Computed values

## aqueous cleavage of the Si-N bond of Si(NH2)2-NH in the ring Si(NH2)2NH(SiH2NH)2 (a cluster model of silicon nitride) by HF with H3O⁺, 1 M pre-complexed etchant, +3 explicit H2O, associative route, alternative to the lowest route found
r2SCAN-D4/SMD//B3LYP-D4 results
remark: this method missed its lab check; ωB97M-V's Si-N barriers are far below those from measured etch rates
ΔG‡(25 °C, largest rise from reactants or any earlier minimum): 28.0 kJ mol⁻¹

## acid hydrolysis of the Ga–As bond in the GaAs cluster model Ga(OH)2(H2O)-AsH2 by aqueous H3O⁺, hydrolytic pathway, 1 M etchant, 6 added explicit waters
ωB97M-V/C-PCM//B3LYP-D4 results
remark: this method missed its lab check; the metal has fewer neighbors than in many solids, so may react far more easily than its film; the metal may hold too few waters; ωB97M-V's barriers on metals are below measured ones
ΔG‡(25 °C, largest rise from reactants or any earlier minimum): 100.3 kJ mol⁻¹
log10 of the Eyring rate constant per bond (s⁻¹) at 25 °C and 1 M etchant: -4.8

## 3C-SiC (space group F-43m) doped with 1.8×10²¹ cm⁻³ Te occupying 3.7% of the Si sites, without spin-orbit coupling, r2SCAN cell size and shape kept as before doping, periodically spaced neutral dopants, local point group -43m
LAK on r2SCAN geometries results
remark: the same calculation in HSE06 missed its lab check; another form is close in energy, and other methods may prefer it
electron optical effective mass: 0.462 m_0
unscreened free-carrier plasma energy: 3.27 eV

## reaction Rh(cod)(Cp)* + H* → Rh(cod)* + CpH* on Rh(211), cod: 1,5-cyclooctadiene
optB88-vdW//rev-vdW-DF2 results
remark: the same calculation in rev-vdW-DF2 missed its lab check; the saddle is only one stage's, and another may be higher; a lower path, on which other bonds change too, may exist; DFT didn't follow the whole path
activation barrier with respect to the separately adsorbed reactants: 0.81 eV

## O-adsorbed Cu(111) (θ = 4.6 O/nm², initially adsorbate-free surface), reaction 1/2 O2(g) → O(surface), lateral cell area of 0.66 nm²
r2SCAN+rVV10 results
remark: this method missed its lab check
ΔEr averaged over coverage from 0 to this value: -1.89 eV
mean energy change of the reaction on going from 1.5 nm⁻² to this coverage: -1.90 eV

## SrF2 (111), ligand transfer F* + Al(CH3)3 → CH3* + AlF(CH3)2, which hands CH3 to a top Sr atom (originally bonded to 7 F), lateral cell area of 1.29 nm²
r2SCAN+rVV10 results
remark: the ligand ends on another atom
C-Sr distance in the product between the atoms that were meant to bond: 4.96 Å

## gaseous Ni(CO)(OH2), name: aqua(carbonyl)nickel
ωB97M-V//ωB97X-D3(BJ) results
remark: not checked against measurements
adiabatic electron affinity: 0.11 eV

## dried amorphous SiO2, with strained, exposed Si and 1.4 free OH per nm², N atom (bonded to 3 C, and to Si of the surface) of intact adsorbed NEt3, coverage 0.69 per nm²
PBEsol ΔSCF on r2SCAN+rVV10 geometries results
remark: not checked against measurements; one small patch, and a learned potential made the glass; the surface is metastable, as it has a lower form
core-level N 1s binding-energy shift (relative to N bonded to 3 C in gaseous NEt3): 2.39 eV

## amorphous InGaZnO4 (a-InGaZnO4), O atom (bonded to 1 In, 1 Ga and 2 Zn; 3.55 Å from the defect) at an O vacancy holding one H (charge +1; as H on metal; the missing O was bonded to 1 In and 3 Ga; nearest metals Ga at 2.0 Å, Ga at 2.3 Å, Ga at 2.4 Å, In at 2.5 Å and Ga at 3.7 Å)
r2SCAN results
remark: such values missed their lab check; a learned potential made the glass
¹⁷O quadrupole coupling constant (C_Q): 3.71 MHz
quadrupole asymmetry parameter η: 0.40

## gas-phase reaction WCp(CO)2(NO) → WCp(CO)2 + NO
ωB97M-V//PBE0-D3(BJ) results
remark: not checked against measurements; unsure, as CCSD(T) disagrees; a ground state's spin is unsure
BDE_298: 352.4 kJ mol⁻¹
Gibbs energy change on reaction at 298 K and 1 bar: 296 kJ mol⁻¹
Gibbs energy change on reaction at 500 K and 1 bar: 256 kJ mol⁻¹
Gibbs energy change on reaction at 700 K and 1 bar: 218 kJ mol⁻¹

## Y-substituted rutile TiO2 with interstitial hydrogen (8-f.u. supercell, 1 Y_Ti, 1 H_i), lowest-energy config. found, stress = 0, SG P1, ideal rutile axes, a ≤ b
LDA results
remark: the same calculation in r2SCAN+rVV10 missed its lab check; undoped rutile TiO2 comes out much too soft
frequency of the a-polarised soft phonon: 184 cm^-1
frequency of the soft mode polarized along b: 184 cm^-1
soft TO mode frequency for E ∥ c: 108 cm^-1
relative contribution of the soft mode to the lattice dielectric constant along a: 0.18
Δε_soft/ε_ion along b: 0.34
soft-mode fraction of the ionic dielectric constant along c: 0.31

## OH-terminated amorphous Al2O3 (7.2 OH nm⁻²), MoO2Cl2 adsorbed on a full inhibitor layer of 1,2,4-triazole (bound by triazole + OH* → C2H2N3* + H2O; 2.7 per nm²), less one molecule per cell,, lateral cell area: 1.11 nm²
r2SCAN+rVV10 results
remark: one patch of a glass that a learned potential made; the slab has a lower form
shortest adsorbate–surface Cl–H distance (Cl of the adsorbate, H of the surface): 2.22 Å
shortest adsorbate–surface O–H distance (O of the adsorbate, H of the surface): 1.85 Å
shortest adsorbate–surface Mo–O distance (Mo of the adsorbate, O of the surface): 2.10 Å
precursor Mo height relative to the top of the undisturbed layer (highest heavy atom): -0.8 Å
net charge of the adsorbed molecule by Bader charge analysis: -0.16 e

## gas-phase dissociation WOCl4(NHMe2)⁺ (in loosely held pieces) → WCl4(NHMe2)⁺ + O
ωB97M-V//ωB97X-D3(BJ) results
remark: not checked against measurements
dissociation energy at 0 K: 4.27 eV

## isolated neutral H–In diatomic system, lowest state found, referenced to the free atoms
scalar-relativistic MP2 results
remark: not checked against measurements
interaction potential at an internuclear distance of 1.2 Å: 1.699 eV
interaction potential at an internuclear distance of 1.3 Å: -0.047 eV
interaction potential at an internuclear distance of 1.4 Å: -1.170 eV

## pristine Ru(0001), HfCl4 adsorbed on a full inhibitor layer of acetylacetone (enol) (bound by Hacac → C5H7O2* + ½ H2; 2.5 per nm²), less one molecule per cell,, lateral cell area: 1.57 nm²
r2SCAN+rVV10 results
shortest adsorbate–surface Cl–Ru distance (Cl of the adsorbate, Ru of the surface): 2.47 Å
closest Hf···O contact, Hf of the molecule to O of an inhibitor: 2.09 Å
precursor Hf height relative to the top of the undisturbed layer (highest heavy atom): 1.2 Å
net charge of the adsorbed molecule by Bader charge analysis: -0.05 e

## Si3N4 film on the GaN(1-100) substrate, model's 2 Si atoms bonded to three N and one H in the amorphous Si3N4 in a stack
PBEsol on HSE06 geometries results
remark: atoms' shifts narrowly missed their lab check; one small model of the interface; the frozen core made Si's shifts 12% too large in test molecules
average Si 2p binding-energy shift in the initial-state approximation, referenced to the mean of the silicon atoms inside the amorphous Si3N4: -0.36 eV
minimum Si 2p binding energy shift without final-state screening, measured from the average line inside the amorphous Si3N4: -0.53 eV
highest Si 2p core-level BE shift excluding final-state effects, referenced to the mean line inside the amorphous Si3N4: -0.20 eV